Computed values

compound & space group & system & method & remark & result \\
\hline
Pt$_6$Pd$_5$Si & Cmmm & - & r²SCAN & - & N(E) within ~0.4 eV of E$_F$ 1.040 states/eV per atom \\
D8m Mo$_5$Si$_3$ & - & at 2 GPa & GGA-PBEsol & - & N(E) within ~0.4 eV of E$_F$ 0.644 states/eV per atom \\
CaFeNiSi2 & F222 & - & GGA-PBEsol & - & N(E) within ~0.4 eV of E$_F$ 0.578 states/eV per atom; total energy with respect to the I-4m2-ordered phase -3.739 meV atom⁻¹ \\
Cu₂ZnTiTe₄ & Aem2 & - & r²SCAN & - & N(E) within ~0.4 eV of E$_F$ 0.450 states/eV per atom; spin polarization near the Fermi level 36.88 %; largest local spin magnetic moment μ$_{spin}$ 0.274 Bohr magnetons \\
Cr$_2$ZrTiN$_4$ & C2/m & uud state & LDA (VWN) & - & N(E) within ~0.4 eV of E$_F$ 0.626 states/eV per atom; spin polarization near the Fermi level -2.24 %; largest local spin magnetic moment μ$_{spin}$ 1.898 Bohr magnetons; E − E(FM start) 126.5 meV per Cr atom \\
Ga$_2$Sn$_4$BiAs & Aem2 & under biaxial strain of +2.4% in the (001) plane & r2SCAN+SOC & - & N(E) within ~0.4 eV of E$_F$ 0.131 states/eV per atom \\
Zr4S2Se5Te & P3m1 & - & rSCAN & - & N(E) within ~0.4 eV of E$_F$ 0.206 states/eV per atom \\
YRu$_3$AlSn & P6$_3$/mmc & under biaxial strain of +3.6% in the (0001) plane & LDA & - & N(E) within ~0.4 eV of E$_F$ 1.148 states/eV per atom \\
Ca$_2$AgSbS$_4$ & Imma & 62% unlike-species pairs, Imma ordering & WC & - & N(E) within ~0.4 eV of E$_F$ 0.327 states/eV per atom \\
Ba$_2$YAuO$_6$ & P4/mmm & 67% unlike-species pairs, P4/mmm ordering & r2SCAN+D3(BJ)-ATM & doubtful & N(E) within ~0.4 eV of E$_F$ 0.658 states/eV per atom \\
Sn$_2$Sb$_2$O$_7$ & C2/m & - & HLE17 & - & N(E) within ~0.4 eV of E$_F$ 0.183 states/eV per atom \\
Sc$_4$AsTeSe$_3$ & P1 & Cm ordering & GGA-PBEsol & - & N(E) within ~0.4 eV of E$_F$ 0.318 states/eV per atom \\
CoPtNi4Si6 & Pmm2 & - & optB86b-vdW & - & N(E) within ~0.4 eV of E$_F$ 0.252 states/eV per atom \\
Ni$_8$CuAu$_3$ & P-6m2 & at 6 GPa & GAM & - & N(E) within ~0.4 eV of E$_F$ 1.475 states/eV per atom; spin polarization near the Fermi level -70.93 %; largest local spin magnetic moment μ$_{spin}$ 0.602 Bohr magnetons \\
LiAgCu4Ga2S8 & Amm2 & +2% biaxial strain in the (010) plane, other dimensions held & r²SCAN & - & N(E) within ~0.4 eV of E$_F$ 0.672 states/eV per atom; average in-plane normal stress (+ tensile, − compressive) 2.887 GPa \\
hexagonal Mg$_2$Ni & - & shear strain of +0.75% between the [11-20] and [1-100] directions & r²SCAN & - & N(E) within ~0.4 eV of E$_F$ 0.474 states/eV per atom; total energy per atom referenced to zero strain 0.116 meV atom⁻¹; stress in shear 0.305 GPa \\